crystal & symmetry & method & ΔH$_f$ [eV atom⁻¹] \\
\hline
Ti$_4$PtLi & #123 & r²SCAN & -0.3 \\